DFT results

| compound | space group | case | theory | mean atomic volume [Å³/atom] |
|---|---|---|---|---|
| α-PtO₂ | P3̄m1 | ε_biax = +1.2% in the (0001) plane | PET-MAD-S 1.6+D3(BJ) (machine-learned potential) | 12 |
| ScInN2 | P4/mmm | +3.6% uniaxial strain along [110] | LDA | 12 |